## D022 TiAl3 [I4/mmm], Mo incorporated on the Al sublattice (Mo_Al) (site 2 of 2), 1 in every 27 substituted
HSE results
density of electronic states g(E) within roughly 0.4 eV on either side of the Fermi level: 0.368 states/eV per atom

## In3Ga5Te4Se4 [Pm], I substituting for Se (site 4 of 4), 1 in 8
rVV10 results
remark: doubtful
substitution energy: 0.48 eV

## SrHfPd2(1 1 0) [P4/mmm], film thickness 7.2 Å
GGA-PBEsol results
work function φ: 3.02 eV

## ordered Mg0.125Zn0.875O [I-42m], neutral vacancy on the Zn sublattice (V_Zn) (site 2 of 3), 32-atom simulation cell
r²SCAN results
avg. 1NN radial relaxation around the defect (+ outward, − inward): 0.229 Å
greatest distance moved by any host atom: 0.249 Å